Simulation summary

According to GGA-PBEsol, Hf3Os2Ag2 in I4/mmm has a G of 72 GPa and an elastic modulus (E) of 192 GPa.
At the r²SCAN level, NaGeS$_{2}$ in P$\bar{1}$ shows a heat of formation of -0.84 eV/atom.
At the r²SCAN level, BeSiP$_{2}$ in Cmmm shows a net magnetization of 0.00 μB per atom.
According to r²SCAN+U+rVV10, the (110) surface of NaCrF6 in P42/mcm has an E$_{surf}$ of 0.26 J m⁻².
According to r²SCAN+rVV10, the K$_{7}$Sc$_{8}$SbSe$_{18}$(30$\bar{1}$) surface in C2/m has a work function of 4.92 eV.
At the r²SCAN+rVV10 level, CsTi$_{3}$Sn$_{2}$Sb$_{3}$ in P6/mmm shows a G of 24 GPa and an elastic modulus (E) of 60 GPa.
According to r²SCAN+rVV10, Na$_{2}$Cu$_{2}$MgSi$_{2}$Se$_{6}$ in C2 has a calculated density of 4.18 g/cc, an energy relative to competing phases of 42 meV per atom and a cohesive energy (E$_{coh}$) of 3.72 eV/atom.
According to OFR2, Ni$_{6}$IrAl$_{6}$Si$_{2}$ in R$\bar{3}$m has a calculated density of 6.85 g/cc and an electronic DOS g(E$_{F}$) of 0.37 per eV per atom.